{"compound": "yttrium heptatantalate (YTa7O19)", "space_group": "P-6c2, no. 188", "method": "DFT-r2SCAN", "principal EFG component V_zz at the Y site [×10²¹ V/m²]": 0.99, "EFG asymmetry parameter η at the Y site": 0.00}
{"compound": "Nb2PaRbO8", "space_group": "P-3m1, no. 164", "method": "r2SCAN shifted to the HSE06 gap", "photon energy hν at the 1 per micron onset of direct absorption [eV]": 5.64, "theoretical blueshift of the absorption onset from the bandgap [eV]": 0.39, "photon energy hν at the 10 per micron onset of direct absorption [eV]": 5.72, "direct optical absorption coefficient α at λ = 589 nm [per μm]": 0.00, "photovoltaic efficiency limit of a 0.5 μm film from direct optical transitions [%]": 0.0}
{"compound": "Pt7Li", "space_group": "Fm-3m, no. 225", "method": "DFT-r2SCAN", "mean Bader atomic volume of lithium [Å³]": 3.0, "mean Bader atomic volume of platinum [Å³]": 16.5}
{"compound": "Pd2La3Sb4", "space_group": "C2/m, no. 12", "system": "recoil-free γ-ray resonance absorption by antimony-121", "method": "r2SCAN+rVV10", "⟨δ⟩ relative to InSb [mm/s]": 0.62}
{"compound": "PtMgNd2O6", "space_group": "P21/c, no. 14", "method": "DFT-r2SCAN", "volume [Å³/atom]": 12}
{"compound": "In2Sn2Te5", "space_group": "C2/m", "method": "r2SCAN+rVV10", "single-crystal elastic constant C46 [GPa]": -1.8}
{"compound": "NiCs2As2", "space_group": "Cmcm, no. 63", "method": "DFT-HSE06", "theoretical E_g [eV]": 1.5}
{"compound": "Co21W2B6", "space_group": "Fm-3m, no. 225", "method": "DFT-r2SCAN", "on-site magnetic moment m_W [Bohr magnetons]": -0.13, "on-site magnetic moment m_B [Bohr magnetons]": -0.07}